Calculated properties

hexagonal ScHfAl [P63/mmc] was studied in DFT (r2SCAN), where its heat of formation equals -0.3 eV per atom. Within DFT (r2SCAN), monoclinic Sr2PtSbO6 [C2/m] is found to have a heat of formation of -2.0 eV per atom.